Simulation summary

*CH3OH → *CH3O + *H over Ru(10-11); harmonic transition-state theory on rev-vdW-DF2 (remark: this method missed its lab check on barriers); base-10 logarithm of the forward reaction rate constant in s⁻¹ at 200 °C 9.3; base-10 logarithm of the forward reaction rate constant in s⁻¹ at 300 °C 9.8; base-10 logarithm of the forward reaction rate constant in s⁻¹ at 400 °C 10.3; log10 of the reverse rate constant in s⁻¹ at 300 °C, per site at unit coverages 1.3; log10 γ at 300 °C, γ = reaction probability per gas-surface collision -0.1